Computed values

## Pca2_1 HfO₂ (011) slab in vacuum (8 cation layers), polar along c, each face carrying 2 × 2 F in place of 2 O per 37 Å²
r²SCAN+rVV10 results
remark: not checked against measurements
spacing between cation layers 1 and 2 (counted from the polarization's positive face): 1.666 Å
spacing between cation layers 2 and 3 (counted from the polarization's positive face): 1.825 Å
spacing between cation layers 3 and 4 (counted from the polarization's positive face): 1.788 Å
spacing between cation layers 4 and 5 (counted from the polarization's positive face): 1.793 Å
spacing between cation layers 5 and 6 (counted from the polarization's positive face): 1.789 Å
spacing between cation layers 6 and 7 (counted from the polarization's positive face): 1.776 Å

## Pca2_1 ZrO₂ (001) slab in vacuum (6 cation layers), polar axis along c, uptake of 2 H₂O per face per 27 Å² cell, face polarity as cut
r²SCAN+rVV10 results
remark: not checked against measurements; the film left that phase as it relaxed, and what it became depends on the search
spacing between cation layers 1 and 2 (counted from the polarization's positive face): 2.767 Å
spacing between cation layers 2 and 3 (counted from the polarization's positive face): 2.365 Å
spacing between cation layers 3 and 4 (counted from the polarization's positive face): 2.809 Å
spacing between cation layers 4 and 5 (counted from the polarization's positive face): 2.360 Å
spacing between cation layers 5 and 6 (counted from the polarization's positive face): 2.778 Å

## a free-standing (001) film of 3 cation layers cut from α-PbO2-type (Pbcn) TiO2, indexed on a 4.5 × 5.5 × 4.9 Å cell, bare
r²SCAN+rVV10 results
remark: not checked against measurements
spacing between cation layers 1 and 2 (counted from the surface, mean of both faces): 2.404 Å

## 4-cation-layer free-standing (0001) slab of hexagonal wurtzite AlN (P63mc), 2×2 supercell, 3 F⁻ adsorbed on the positive surface and as many H⁺ on the negative surface per 33 Å² cell
r²SCAN+rVV10 results
remark: not checked against measurements
spacing between cation layers 1 and 2 (counted from the polarization's positive face): 2.493 Å
spacing between cation layers 2 and 3 (counted from the polarization's positive face): 2.495 Å
spacing between cation layers 3 and 4 (counted from the polarization's positive face): 2.498 Å

## isolated slab of 8 cation layers cleaved from bulk Fm-3m fluorite CeO₂ parallel to (110), pristine surfaces, ε_biaxial = -2%
r²SCAN+rVV10 results
remark: not checked against measurements
spacing between cation layers 1 and 2 (counted from the surface, mean of both faces): 1.730 Å
spacing between cation layers 2 and 3 (counted from the surface, mean of both faces): 2.066 Å
spacing between cation layers 3 and 4 (counted from the surface, mean of both faces): 1.914 Å
spacing between cation layers 4 and 5 (counted from the surface, mean of both faces): 1.992 Å

## unsupported monoclinic θ-Al₂O₃(001) film (C2/m, 6 cation layers), 11.8 × 2.9 × 5.6 Å cell setting, 2×1 lateral supercell, uptake of 2 H₂O per 34 Å² of each surface
r²SCAN+rVV10 results
remark: not checked against measurements
spacing between cation layers 1 and 2 (counted from the surface, mean of both faces): 2.606 Å
spacing between cation layers 2 and 3 (counted from the surface, mean of both faces): 2.840 Å
spacing between cation layers 3 and 4 (counted from the surface, mean of both faces): 2.608 Å

## Pca2_1 Hf₀.₅Zr₀.₅O₂ (001) slab in vacuum (2 cation layers), polar c axis, alternating Hf and Zr planes, relaxed in-plane lattice parameters, as-cut areas used, clean surfaces labeled by the as-cut polarization
r²SCAN+rVV10 results
remark: not checked against measurements; the film left that phase as it relaxed, and what it became depends on the search
spacing between cation layers 1 and 2 (counted from the polarization's positive face): 2.402 Å

## a free-standing (01-11) film of 6 cation layers cut from hexagonal (P-3m1) La2O3, indexed on a 3.9 × 3.9 × 6.1 Å cell, 2×1 cell, with 3 × (O replaced by NH) on each face per 55 Å² cell
r²SCAN+rVV10 results
remark: not checked against measurements
spacing between cation layers 1 and 2 (counted from the surface, mean of both faces): 2.931 Å
spacing between cation layers 2 and 3 (counted from the surface, mean of both faces): 2.973 Å
spacing between cation layers 3 and 4 (counted from the surface, mean of both faces): 2.962 Å

## a free-standing (0001) film of 4 cation layers cut from wurtzite (P63mc) ZnO, 2×2 cell, with 1 × (O²⁻ added on the positive face and O²⁻ taken off on the negative face) per 36 Å² cell
r²SCAN+rVV10 results
remark: not checked against measurements
spacing between cation layers 1 and 2 (counted from the polarization's positive face): 2.604 Å
spacing between cation layers 2 and 3 (counted from the polarization's positive face): 2.600 Å
spacing between cation layers 3 and 4 (counted from the polarization's positive face): 2.608 Å

## freestanding (110)-oriented film of rocksalt MgO (Fm-3m, 10 cation layers thick), 2×2 cell, with 2 × (O replaced by 2 F) on each face per 50 Å² cell
r²SCAN+rVV10 results
remark: not checked against measurements
spacing between cation layers 1 and 2 (counted from the surface, mean of both faces): 1.496 Å
spacing between cation layers 2 and 3 (counted from the surface, mean of both faces): 1.473 Å
spacing between cation layers 3 and 4 (counted from the surface, mean of both faces): 1.489 Å
spacing between cation layers 4 and 5 (counted from the surface, mean of both faces): 1.475 Å
spacing between cation layers 5 and 6 (counted from the surface, mean of both faces): 1.486 Å

## a free-standing (100) film of 6 cation layers cut from β (C2/m) Ga2O3, indexed on a 12.2 × 3.0 × 5.8 Å cell, 2×1 cell, with 2 × (O replaced by NH) on each face per 35 Å² cell
r²SCAN+rVV10 results
remark: not checked against measurements
spacing between cation layers 1 and 2 (counted from the surface, mean of both faces): 2.977 Å
spacing between cation layers 2 and 3 (counted from the surface, mean of both faces): 2.952 Å
spacing between cation layers 3 and 4 (counted from the surface, mean of both faces): 2.970 Å